Simulation summary

With r²SCAN, we obtain for Ti₃Mn₅B₂ in P4/mbm a mean Bader charge (Ti) of 1.23 e, a mean Bader charge (Mn) of -0.28 e and a mean Bader charge (B) of -1.15 e.